Compound & System & Theory & Remark & Stable defect charge at E_F − E_V = 0, with E_V that of a-In₃GaZn₂O₈ [e] & Thermodynamically stable charge state for E_F at the a-In₃GaZn₂O₈ CBM [e] \\
\hline
complex of one indium vacancy and 2 hydrogen atoms near the a-Al₂O₃/a-In₃GaZn₂O₈ interface & 2.3 Å into the a-In₃GaZn₂O₈ from interface 1 & r²SCAN & one site in one model; shallow levels aren't counted & 1 & -1 \\
complex of one oxygen vacancy and 2 hydrogen atoms near the a-HfO₂/a-In₃GaZn₂O₈ interface & 2.9 Å into the a-In₃GaZn₂O₈ from interface 1 & r²SCAN & one site in one model; shallow levels aren't counted; the passivant doesn't stay bonded at the defect; includes a wider rearrangement of the stack & 4 & 2 \\